Computed values

HCl adsorbed on hydroxylated anatase TiO2(001), with 4.7 terminal OH per nm², coverage 0.78 per nm², intact by r2SCAN+rVV10 (remark: the real surface's reconstruction is left out) → deformation energy of the surface 0.12 eV, deformation energy of the adsorbate 0.12 eV, interaction energy of the deformed adsorbate and surface -0.77 eV, nonlocal dispersion term of the adsorption energy -0.10 eV, zero-point energy change on adsorption 0.04 eV, highest harmonic wavenumber of the adsorbate 1783 cm-1
BF3 adsorbed on H-terminated 4H-SiC(0001), with one H on each top Si atom, molecular adsorption, coverage 1.02 nm⁻² by r2SCAN+rVV10 → deformation energy of the surface 0.00 eV, deformation energy of the adsorbate 0.00 eV, interaction energy of the deformed adsorbate and surface -0.18 eV, nonlocal dispersion term of the adsorption energy -0.12 eV, zero-point energy change on adsorption 0.01 eV, highest harmonic wavenumber of the adsorbate 1446 cm-1
Mo(C6H6)2 on the mono-H-terminated diamond(100)-(2×1) surface, one H per dimer atom, molecular adsorption, coverage 0.99 nm⁻² by r2SCAN+rVV10 → deformation energy of the surface 0.00 eV, deformation energy of the adsorbate 0.00 eV, interaction energy of the deformed adsorbate and surface -0.48 eV, nonlocal dispersion term of the adsorption energy -0.45 eV
SiHMe3 adsorbed on TiN(111), with a full layer of O in the places of the next N, molecular adsorption, coverage 1.08 nm⁻² by r2SCAN+rVV10 (remark: an idealized termination) → deformation energy of the surface 0.00 eV, deformation energy of the adsorbate 0.00 eV, interaction energy of the deformed adsorbate and surface -0.35 eV, nonlocal dispersion term of the adsorption energy -0.30 eV
AlMe3 adsorbed on bare Ge(100), with buckled dimers (p(2×2)), molecular adsorption, coverage 0.78 nm⁻² by r2SCAN+rVV10 (remark: at best metastable, as a reacted form is lower in r2SCAN+rVV10) → deformation energy of the surface 0.51 eV, deformation energy of the adsorbate 1.87 eV, interaction energy of the deformed adsorbate and surface -3.20 eV, nonlocal dispersion term of the adsorption energy -0.40 eV
BiPh3 adsorbed on hydroxylated α-Al2O3(0001), with 15.3 bridging OH per nm², coverage 0.73 per nm², intact by r2SCAN+rVV10 → deformation energy of the surface 0.04 eV, deformation energy of the adsorbate 0.06 eV, interaction energy of the deformed adsorbate and surface -1.18 eV, nonlocal dispersion term of the adsorption energy -0.78 eV
SiH(NMe2)3 adsorbed on α-cristobalite SiO2(101) with 4.9 single silanols per nm², molecular adsorption, coverage 0.61 nm⁻² by r2SCAN+rVV10 → deformation energy of the surface 0.23 eV, deformation energy of the adsorbate 0.10 eV, interaction energy of the deformed adsorbate and surface -1.29 eV, nonlocal dispersion term of the adsorption energy -0.49 eV
PCl3 adsorbed on bare Ru(0001), coverage 0.99 per nm², intact by r2SCAN+rVV10 (remark: at best metastable, as a reacted form is lower in r2SCAN+rVV10) → deformation energy of the surface 0.19 eV, deformation energy of the adsorbate 0.37 eV, interaction energy of the deformed adsorbate and surface -3.15 eV, nonlocal dispersion term of the adsorption energy -0.57 eV, zero-point energy change on adsorption 0.01 eV, highest harmonic wavenumber of the adsorbate 529 cm-1
iPrOH adsorbed on bare monoclinic ZrO2(-111), coverage 0.75 per nm², intact by r2SCAN+rVV10 → deformation energy of the surface 0.41 eV, deformation energy of the adsorbate 0.15 eV, interaction energy of the deformed adsorbate and surface -2.12 eV, nonlocal dispersion term of the adsorption energy -0.33 eV
H2S/Si(100) adsorption system, bare p(2×2) substrate with buckled dimers, molecular adsorption, coverage 0.85 nm⁻² by r2SCAN+rVV10 (remark: at best metastable, as a reacted form is lower in r2SCAN+rVV10) → deformation energy of the surface 0.19 eV, deformation energy of the adsorbate 0.02 eV, interaction energy of the deformed adsorbate and surface -1.22 eV, nonlocal dispersion term of the adsorption energy -0.15 eV, zero-point energy change on adsorption 0.07 eV, highest harmonic wavenumber of the adsorbate 2494 cm-1
SiCl4 on clean Cu(100), molecular adsorption, coverage 0.99 nm⁻² by r2SCAN+rVV10 (remark: at best metastable, as a reacted form is lower in r2SCAN+rVV10) → deformation energy of the surface 0.00 eV, deformation energy of the adsorbate 0.00 eV, interaction energy of the deformed adsorbate and surface -0.56 eV, nonlocal dispersion term of the adsorption energy -0.38 eV, zero-point energy change on adsorption 0.00 eV, highest harmonic wavenumber of the adsorbate 616 cm-1
S* on clean Mo(110), θ = 0.89 nm⁻² by r2SCAN+rVV10 → deformation energy of the surface 0.18 eV, interaction energy of the deformed adsorbate and surface -6.67 eV, nonlocal dispersion term of the adsorption energy -0.19 eV, zero-point energy change on adsorption 0.04 eV, highest harmonic wavenumber of the adsorbate 362 cm-1